Simulation summary

According to r²SCAN+rVV10//rev-vdW-DF2, SiH<sub>2</sub>CH<sub>3</sub> adsorbed on (112)-oriented, Si-terminated tetragonal WSi<sub>2</sub> after prior adsorption of 8.0 Cl atoms/nm² (1.24 nm² of surface per periodic cell) (remark: the same calculation in rev-vdW-DF2 missed its lab check on clean surfaces; the surface itself rearranges; the layer rearranges into a higher form than its reference, and a lower one may exist; the layer has a lower arrangement that the search missed; may include a further rebuilding of the surface) has a formation energy (against CH4(g), SiH4(g) and H2(g)) of 0.03 eV.